{"compound": "amorphous InGaZnO4 with a low mass density of 5.53 g cm⁻³", "system": "O atom (bonded to 2 In and 1 Ga; to 2 In, 1 Ga and 1 Zn without the defect; 3.00 Å from the defect) at interstitial H (charge +1; as a hydroxyl; nearest metals In at 2.6 Å, In at 2.7 Å, Zn at 2.8 Å, Zn at 3.0 Å and In at 3.1 Å)", "method": "r²SCAN", "remark": "not checked against measurements; a learned potential made the glass; without the cell's charged background, about 0.2 eV higher per unit of positive charge; with the core hole its sign may differ", "ΔE_B(O 1s, initial state) with respect to the pristine-film O average [eV]": -0.06, "initial-state O 1s core-level binding energy shift relative to the same atom in the defect-free structure [eV]": -0.24}